Task: estimate the optB88-vdW result for a slab model of the (001) surface of Co2Fe (approximately 8 Å in thickness, {0001}-oriented in the parent hexagonal frame, manganese in place of the outermost iron).
Answer: work function 4.69 eV

Task: estimate the r²SCAN result for the monoclinic Cu2Pt(010) surface [P21/m, no. 11] (6.8 Å thick film).
Answer: work function 4.58 eV

Q: What does GGA-PBEsol give for the hexagonal SnGaAg2(11-20) surface [P-6m2, no. 187] (8.1 Å thick film)?
A: The work function is 4.11 eV.

Q: What does AM05 give for the L12 Ni3Pd(111) surface [Pm-3m, no. 221] (6.3 Å thick film)?
A: The work function is 4.86 eV.

Q: What does GGA-PBE give for the ε-TaN(10-10) surface [P-62m, no. 189] (6.0 Å thick film)?
A: The work function is 3.69 eV.
In experiments on TaN (phase not stated), the work function is 4.3 eV (film, approximate, gate metal).

Q: What does PBE+D3(BJ) give for a sheet of Zn2AsBr [R3m] (3 layers) (remark: doubtful)?
A: The work function is 3.93 eV.

Task: estimate the GGA-PBEsol result for the orthorhombic MnAs(001) surface [Pnma, no. 62] (11.9 Å thick film).
Answer: work function 4.75 eV

Q: What does GGA-PBEsol give for the (100) surface of Nb2C [Pnma] (16.3 Å film)?
A: The work function is 3.34 eV.

Q: What does GGA-PBE give for a (110) film of TiZn (about 9 Å thick)?
A: The work function is 4.51 eV.

Q: What does GGA-PBE give for the rhombohedral NbSiC2(11-20) surface [R3m, no. 160] (4.8 Å thick film)?
A: The work function is 4.27 eV.

Task: estimate the rev-vdW-DF2 result for a sheet of BiIn2SbTe6 [Cm] (2 layers) (remark: doubtful).
Answer: work function 5.11 eV

Task: estimate the optB88-vdW result for the WC-type CrC(11-20) surface (8.0 Å thick film) (remark: doubtful).
Answer: work function 4.31 eV

Q: What does GGA-PBEsol give for the Heusler SnFe2Ti(110) surface [Fm-3m, no. 225] (8.4 Å thick film)?
A: The work function is 4.41 eV.

Q: What does GGA-PBE give for the hexagonal AgCo(11-20) surface [P-6m2, no. 187] (5.3 Å thick film)?
A: The work function is 4.02 eV.

Q: What does LDA give for the tetragonal WSi2(001) surface [I4/mmm, no. 139] (15.6 Å thick film)?
A: The work function is 4.65 eV.
Experiment gives WSi2 (I4/mmm) a work function of 4.7 eV (300 K).

Q: What does GGA-PBE give for the orthorhombic Al2CuCoRu2(100) surface [Cmmm, no. 65] (8.2 Å thick film)?
A: The work function is 4.64 eV.